{"formula": "Sr2CoPtO6", "sg": "I4/m", "xc": "PBEsol", "atomic volume [Å^3/atom]": 12}
{"formula": "SrO3", "sg": "Aea2", "xc": "r²SCAN+D3(BJ)", "atomic volume [Å^3/atom]": 14}
{"formula": "Nb₂SiSTe", "sg": "P3m1, No. 156", "xc": "r²SCAN+D3(BJ)", "atomic volume [Å^3/atom]": 21}
{"formula": "Ba2SnPbRh2Ge4", "sg": "Amm2", "xc": "PBEsol", "atomic volume [Å^3/atom]": 23}